First-principles data

Within r²SCAN, Al2TaO5 in P1 is found to have a ΔEf of -3.10 eV/atom.
PtIrBr7 in C2221 was studied in r²SCAN+rVV10, where its ρ_calc equals 6.66 g/cc, its decomposition energy (negative if stable) equals 24 meV per atom and its cohesive energy equals 3.00 eV/atom.
Within HSE, CuMn2(PO4)3 in P-1 is found to have a maximum local magnetic moment of 3.25 Bohr magnetons, a μ_0M_s of 0.00 T and an energy by which FM order is favored over the best competing order of -3 meV per magnetic atom.
Within r²SCAN, Mn4CoSiB2 in I4/mcm is found to have a V/N of 10.3 Å³/atom.